{"formula": "InN (000-1) face covered with adsorbed hydrogen", "case": "reaction GeH4(g) + H* → GeH3* + H2(g) (exchange with a surface group; the molecule's H atom bonds to the surface group's H atom, and the rest of the molecule stays on the surface) at a surface N atom, 75% H coverage of the top-layer atoms, lateral cell area 1.30 nm²", "xc": "r²SCAN+rVV10", "remark": "the saddle covers only part of the step", "transition-state Bader charge of the reacting N atom [e]": -1.45, "transition-state Bader charge of the reacting Ge atom [e]": 1.53}
{"formula": "clean (11-20)-oriented AlN surface", "case": "reaction Si2H6(g) → SiH3* + SiH3* (dissociative adsorption; SiH3 goes to the N atom and SiH3 to the Al atom) at two bonded surface atoms (bare Al and bare N), slab area 1.07 nm² per cell", "xc": "r²SCAN+rVV10", "remark": "charges from the smooth valence density", "transition-state Bader charge of the reacting nitrogen atom [e]": -2.41, "transition-state Bader charge of the reacting aluminum atom [e]": 2.35}
{"formula": "GaN(0001) with H background coverage around the reaction site", "case": "reaction SiH2Cl2(g) + NH2* → NH(SiH2Cl)* + HCl(g) (exchange with a surface group; the molecule's Si atom gives one of its own H atoms to the leaving group, and takes the surface's) at a surface Ga atom, fractional H surface coverage 0.75, Ga-H at a neighbouring site, slab supercell with 1.05 nm² surface area per side", "xc": "r²SCAN+rVV10", "remark": "other bonds change too; the saddle covers only a later part of the step; the surface rearranged as it relaxed", "transition-state Bader charge of the reacting N atom [e]": -1.69, "transition-state Bader charge of the reacting Si atom [e]": 2.96, "transition-state Bader charge of the reacting Cl atom [e]": -0.63}